At the DFT (PBEsol) level, Mg3CrPt12 (P4/mmm) shows a N(E) within ~0.4 eV of EF of 0.823 states/eV per atom, a spin polarisation near the Fermi level of 16.32 % and a largest atomic spin magnetic moment of 2.233 Bohr magnetons.

According to r2SCAN meta-GGA, the UTi₂O₆(110) surface (#12) (10.3 Å thick layer) has a conduction band minimum below the vacuum level of 3.79 eV.

At the r2SCAN meta-GGA level, Nb₂CSb (#166) shows a N(E) within ~0.2 eV of EF of 0.660 states/eV per atom and an avg. Fermi velocity vF of 4.312 10⁵ m/s.

At the HSE06 hybrid DFT level, a neutral Ag vacancy in Ca3Pd7Ag2 (C2/m) (36-atom cell, from the pure elements) (remark: doubtful: it includes the strain energy of another functional's geometry) shows an energy of formation of 0.69 eV.

According to WC, neutral Cᵢ in ZnAl (#129) (periodic cell with 32 atoms) (remark: doubtful) has a N(E) within ~0.4 eV of EF of 0.312 states/eV per atom.

According to HISS, the RuIr(001) surface (#51) (18.8 Å thick layer) has a workfunction of 5.33 eV.

According to DFT (PBEsol), the Zr₃TiO₈(100) surface (#65) (10.1 Å thick layer) has a γ_surf of 1.04 J/m².

At the HSE06 hybrid DFT level, Zn substituting for In in AuInSn (F-43m) (1 in 8) shows a ΔE_sub of 0.00 eV.

At the TASK level, W₂S₃Te (#10) shows an effective mass of electrons of 0.56 m₀.

At the r²SCAN-L level, neutral v_Al (site 5 of 5) in Ti₃TaCoAl₅ (#99) (periodic cell with 40 atoms) shows a N(E) within ~0.4 eV of EF of 0.758 states/eV per atom.

At the rev-vdW-DF2 level, Pb_Ga in In₃GaSe₄ (#156) (1 of 4 replaced) (remark: doubtful: the moment doesn't fit the electron count, so bands are partly filled on this k-mesh) shows a cell spin magnetic moment of 0.556 Bohr magnetons and a largest atomic spin magnetic moment of 0.074 Bohr magnetons.

According to DFT (PBEsol), the VNi(100) surface (#129) (8.8 Å thick layer) has a N(E) within ~0.2 eV of EF of 1.282 states/eV per atom.

According to r²SCAN+rVV10, Sc_Pb (site 2 of 2) in LiTlPb₂O₆ (#146) (1 of 8 replaced) has a theoretical maximum bandgap in the neighbourhood of the Fermi energy of 0.621 eV and a theoretical electronic gap between occupied and empty levels of 0.000 eV.

At the DFT-LDA level, Ta₂Se₃ (#11) shows a N(E) within ~0.2 eV of EF of 0.434 states/eV per atom.

According to LDA (VWN), the Pt₅Au(110) surface (#123) (9.9 Å thick layer) (remark: doubtful) has a N(E) within ~0.2 eV of EF of 1.546 states/eV per atom.

At the BLYP level, WCr (P4/nmm) shows a N(E) within ~0.2 eV of EF of 0.604 states/eV per atom and an avg. Fermi velocity vF of 3.823 10⁵ m/s.